Simulation summary

Calculations on Si2H6* → SiH3SiH2* + H* on acac-precovered Ru(0001) (1.9 acac/nm²) (1.59 nm² cell, acac: acetylacetonate) with rev-vdW-DF2 (remark: this method missed its lab check on clean surfaces' barriers; an adsorbate has partly split; it may split as it lands) yield an ETS − EIS, with the adsorbed reactant as initial state of 0.01 eV. Calculations on the reaction MoCp(CO)2(NO)* → Mo(cyclo[CCHCHCHCH])(CO)2(NO)* + H* on Mo(110) precovered with 1.7 (Cp) per nm² (1.75 nm² cell) with optB88-vdW//rev-vdW-DF2 (remark: the same calculation in rev-vdW-DF2 missed its lab check on clean surfaces' barriers; an adsorbed state may be short-lived; it may split as it lands; the barrier may be too high, as the path starts above the reactants' lowest state) yield an ETS − EIS, with the adsorbed reactant as initial state of 2.41 eV.